Simulation summary

compound & case & method & remark & mean length of the bonds involved in the stretch [Å] \\
\hline
hydroxylated α-cristobalite SiO$_2$(101) (single silanols, 4.9 OH/nm²) & band of the symmetric N-C stretch of CH2 bonded to C and N (mixed with the rock of CH3 bonded to C; C-C stretch of CH3 bonded to C; one mode per cell) at the reacting site after the step O-H* + Hf(NEt2)4 → O-Hf(NEt2)3* + HNEt2, supercell cross-section 1.6 nm² & GGA-PBEsol & the product may have lower forms & 1.475 \\